- CoCs$_2$O$_4$Si (I$\bar{4}$, No. 82): r2SCAN+U modulus of rigidity 25 GPa, Young's modulus 68 GPa
- Ga$_{16}$O$_{32}$RhSn$_7$ (Cm, No. 8): r2SCAN (remark: the magnetic order is undecided) largest site-resolved magnetic moment 0.61 μB, saturation magnetisation μ_0M_s 0.01 T, E(lowest non-FM order) − E(FM) 0.0 meV per magnetic atom
- Cu$_3$InLa$_3$ (Cmcm, No. 63): r2SCAN modulus of rigidity 17 GPa, Young's modulus 47 GPa
- Te$_2$Tl$_2$Y$_5$ (Cmce, No. 64): r2SCAN modulus of rigidity 30 GPa, Young's modulus 79 GPa